DFT results

With r²SCAN, we obtain for a complex of a H interstitial and Mg incorporated on the Hf sublattice in HfZrO4 (Pc, No. 7) (μ_tot(q = 0) = 1 μB, μ_tot(q = -1) = 0 μB, q = 0 in a metastable atomic configuration) (remark: one charge is never the lowest (negative U); the host itself traps this carrier about as well; this method missed its lab check) an ε(1-/0) − Ev of 0.06 eV and an Ec − ε(1-/0) of 4.41 eV.

Calculations on a Cr interstitial in rhombohedral InSe (atoms exchanged with reservoirs of the pure elements) with rev-vdW-DF2 with HSE06 band edges (remark: a lower state may be missing; not checked against measurements) yield a formation energy (EF = Eg/2) of 1.44 eV and a defect charge state q (EF at midgap) of 1 e.

With LAK with a full core hole on r2SCAN geometries, we obtain for an O atom (of a hydroxyl; neighbours Ga at 1.86 Å (which has 4 O), Zn at 2.00 Å (4 O); H at 0.975 Å; 0.97 Å from the defect) at interstitial H (charge +1; as a hydroxyl; nearest metals Ga at 2.4 Å, Zn at 2.4 Å, Ga at 2.9 Å, Zn at 3.0 Å and In at 3.3 Å) in amorphous multicomponent oxide with In, Ga and Zn cations in a mole ratio of 2:1:2 (broadened by 1 eV, energy scale aligned to the experimental peak of ZnO) (remark: such values missed their lab check; a learned potential made the glass) an O K-edge XANES onset energy at σ = 0.25 Mb of 533.90 eV, a spectral centroid Ec of the oxygen K-edge absorption in the range 528 to 548 eV of 539.49 eV, an O K-edge NEXAFS peak position (1st of 3) of 536.7 eV, an O K-edge NEXAFS peak energy (2nd peak out of 3) of 543.0 eV and an energy position of peak 3 of 3 in the O K-edge absorption spectrum of 545.9 eV.

Calculations on a Ti interstitial in BiSbTe3 (P2/m, No. 10) (ordered alloy) with r2SCAN+rVV10 with HSE06 band edges (remark: an unsure finite-size correction; a lower state may be missing; this method missed its lab check on levels) yield a zero-phonon transition energy for electron capture by the q = +3 defect of 0.30 eV, a Franck-Condon shift dFC for capture of an electron by a center of charge +3 of 0.01 eV and an emission linewidth at room temperature for electron capture by the +3 charge state of 0.05 eV.

Calculations on an O atom (bonded to H and C, and to Al of the surface; accepting an H bond from O, donating an H bond to O) of intact adsorbed MeOH on OH-terminated α-Al2O3(1-102) with terminal and bridging OH densities of 4.1 and 4.1 nm⁻², respectively (coverage 0.82 × 10¹⁴ cm⁻²) with r2SCAN ΔSCF on r2SCAN+rVV10 geometries (remark: not checked against measurements) yield an O 1s core-level shift relative to O bonded to H and C in gas-phase methanol of -0.57 eV, an initial-state part of the O 1s shift (relative to O bonded to H and C in gaseous MeOH) of 1.21 eV and a final-state (screening) part of the O 1s shift (relative to O bonded to H and C in gaseous MeOH) of -1.78 eV.

With RPBE on rescaled r2SCAN geometries, we obtain for Br trapped at a vacancy of Ni in Ni2Si (Pnma) (the lowest of the inequivalent Ni sites, Br next to 9 Ni and 1 Si, one Si atom moved from its own site to a site of Ni) (remark: not checked against measurements; the whole cell distorts with the interstitial, so it may depend much on the cell's size; the small cell strains the interstitial, raising its energy; includes the vacancy's move to another kind of site) an interstitial Br–vacancy binding energy without zero-point correction (positive = attractive) of 2.57 eV and a trapping energy of interstitial bromine at the vacancy (positive if trapping is favourable, including r2SCAN zero-point energy) of 2.57 eV.

Calculations on the breaking of the Si-O bond in a cluster model of SiGe, Si(GeH3)3-OH, on reaction with HF2⁻ in the aqueous phase (3 additional explicit H₂O, etchant at 1 mol L⁻¹, associative reaction path) with LC-ωPBE-D3(BJ)/SMD//B3LYP-D4 (remark: this method missed its lab check) yield a free energy of activation ΔG_act (25 °C, max. rise from reactants or any prior minimum) of 52.4 kJ/mol and a log10 of the per-bond transition state theory rate in s⁻¹ at 25 °C in 1 M etchant of 3.6.

With r²SCAN, we obtain for Ar trapped at a vacancy of C in TaC (Fm-3m) (Ar next to 6 Ta and 12 C) (remark: not checked against measurements; the small cell strains the interstitial, raising its energy) an interstitial Ar–vacancy binding energy without zero-point correction (positive = attractive) of 4.96 eV and a vacancy trapping energy of interstitial argon with zero-point correction (positive when trapping is favorable) of 4.97 eV.

With HSE06 on r2SCAN geometries, we obtain for an O atom (bonded to 3 In and 1 Zn; 3.27 Å from the defect) at interstitial H (charge +1; as a hydroxyl; nearest metals In at 2.7 Å, In at 2.8 Å, Zn at 2.8 Å, In at 2.9 Å and In at 3.1 Å) in amorphous ternary oxide containing indium and zinc in a mole ratio of 2 to 1 (remark: such values missed their lab check; a learned potential made the glass) a C_Q (e²qQ/h) of ¹⁷O of -0.81 MHz.

Calculations on W on Ga's site with added H near the interface of amorphous Al2O3 on β-Ga2O3(-201) (distance into β-Ga2O3 from interface 1: 0.3 Å) with TASK (remark: one site in one model; includes a wider rearrangement of the stack; its depth differs with its charge; not checked against measurements) yield a (0/-2) trap energy level above the β-Ga2O3 valence band (ET − EV) of 3.80 eV and a (-2/-3) trap energy level above the β-Ga2O3 valence band (ET − EV) of 4.04 eV.

With HSE06, we obtain for V_O + S near the interface of a-La2O3 on a-SiO2 (1.8 Å deep in a-La2O3, measured from interface 1) (remark: one site in one model; the defect moves or rebonds away from this site; its depth differs with its charge) a net magnetic moment (spin only) in charge state 0 of 0.00 μB, a d_min of the S atom (bond to La, q = 0) of 2.976 Å and a Q(S) from IAO analysis, charge state 0 of -0.66 e.

Calculations on a complex of O incorporated on the P sublattice and C incorporated on the P sublattice in InP (charge 0, Cs symmetry, local vibrational mode: the 3rd highest of 6, mainly a stretch of In-C) with r²SCAN (remark: the structure may be metastable in r2SCAN) yield a harmonic vibrational wavenumber of 481 1/cm, an ω_harm (64-site cell, 1 k-point) of 477 1/cm and a harmonic wavenumber ν̃ with the defect's carbon-12 atom replaced by carbon-13 of 464 1/cm.